- Nd2Tc2O7 (Fd-3m): r²SCAN average QTAIM charge of Nd 2.23 e, average QTAIM charge of Tc 2.14 e, average QTAIM charge of O -1.25 e